DFT results

Formula; Symmetry; Functional; Result
Ta-Mo compound Ta2Mo; Cmcm, No. 63; r2SCAN; "Im ε_inter at ħω = 3 eV 19; Im ε_inter at ħω = 5 eV 17"
C10H16Cl4Se; C2/c, No. 15; r²SCAN+rVV10; "electron effective mass at 8° from the c axis 39 m₀; electron eff. mass (8° off the (100) normal) 50 m₀"
Dy3Si3O10F; P21/c, No. 14; r2SCAN; "minimum Si–O interatomic distance 1.61 Å; minimum Dy–O interatomic distance 2.22 Å; minimum Dy–F interatomic distance 2.23 Å"
RbSrBiBr6 (rubidium strontium bismuth bromide); P-31c, No. 163; r²SCAN shifted to the HSE06 gap with spin–orbit coupling; "n(0) 1.90; electronic contribution to the dielectric constant 3.62; refractive index at a wavelength of 589 nm 2.00; birefringence Δn at long wavelengths 0.011; birefringence value (Δn) at λ = 589 nm 0.013; Abbe number V_d 11"
Ni3Ir; Pmm2; r2SCAN; "shortest Ni–Ni distance 2.50 Å; minimum Ni–Ir interatomic distance 2.53 Å"
C16H13NO2S; Cc, No. 9; r²SCAN+rVV10; "minimum C–H interatomic distance 1.08 Å; minimum C–N interatomic distance 1.16 Å; minimum C–O interatomic distance 1.36 Å; shortest C–C distance 1.37 Å; minimum C–S interatomic distance 1.75 Å"
C18H20; P21/c, No. 14; r²SCAN+rVV10; "effective electron mass at 3° to the a direction 1.5 m₀; electron effective mass at 3° from c* 7.3 m₀; effective electron mass in the b direction 17 m₀"
LaTi(PO4)2; C2, No. 5; r²SCAN+U; total magnetic moment per atom 0.0 μB/atom